Computed values

r2SCAN gives In5Al3P5As3 (P3m1) a lattice constant a of 4.099 Å and a lattice constant c of 27.06 Å.
r2SCAN predicts that La_Ba in Pd5Ba (P6/mmm) (substituted fraction x = 1/6) has a lattice constant a of 5.505 Å, a lattice constant c of 4.385 Å, a mean distance from the doped site to its 18 nearest neighbours of 3.353 Å and a change in volume per atom of -0.732 %.
r2SCAN+rVV10 gives AsOF (Cc) a lattice constant a of 4.549 Å, a lattice constant b of 9.199 Å and a lattice constant c of 4.556 Å.
PBEsol gives Fe substituting for Cr in EuCr2As2 (Immm) (1 in 16) a lattice constant a of 3.858 Å, a lattice constant b of 3.860 Å, a lattice constant c of 11.91 Å, a mean distance from the doped site to its 8 nearest neighbours of 2.561 Å and a change in volume per atom of -0.357 %.
r2SCAN predicts that Sc4Sb3Se (Cmmm) has a lattice constant a of 8.198 Å, a lattice constant b of 11.56 Å and a lattice constant c of 4.086 Å.
PBEsol predicts that vanadium substituting for chromium in ZnAgCr4S8 (F-43m) (with 25% vanadium) has a lattice constant a of 9.945 Å, a mean distance from the doped site to its 6 nearest neighbours of 2.375 Å and a change in volume per atom of 0.505 %.
r2SCAN predicts that Li_Ag in GaCu2AgSc4 (R-3m) (substituted fraction x = 1/4) has a lattice constant a of 4.678 Å, a lattice constant c of 23.01 Å, a mean distance from the doped site to its 8 nearest neighbours of 2.878 Å and a change in volume per atom of -0.100 %.
r2SCAN predicts that Te_As (next to 3 Ga and 1 In) in ordered In0.25Ga0.75As0.75Sb0.25 (Pm) (substituted fraction x = 1/12) has a lattice constant a of 6.854 Å, a lattice constant b of 4.192 Å, a lattice constant c of 7.310 Å, a mean distance from the doped site to its 4 nearest neighbours of 2.810 Å and a change in volume per atom of 2.110 %.
r2SCAN predicts that Se_Sb (site 2 of 8) in ordered In0.75Al0.25Sb (R3m) (with 4.17% selenium) has a lattice constant a of 4.575 Å, a lattice constant c of 89.43 Å, a mean distance from the doped site to its 4 nearest neighbours of 2.785 Å and a change in volume per atom of 0.029 %.
r2SCAN gives Al substituting for In (10-fold site) in Zn2In3 (P63/mmc) (1 in 18) a lattice constant a of 4.478 Å, a lattice constant c of 12.78 Å, a mean distance from the doped site to its 10 nearest neighbours of 3.042 Å and a change in volume per atom of -1.284 %.
r2SCAN predicts that InSr2As2 (Cc) has a lattice constant a of 4.331 Å, a lattice constant b of 16.67 Å and a lattice constant c of 8.552 Å.
r2SCAN+D3(BJ) gives VHf3S4Se4 (Pm) a lattice constant a of 5.923 Å, a lattice constant b of 3.609 Å, a lattice constant c of 12.55 Å and a β of the conventional cell of 90.00 °.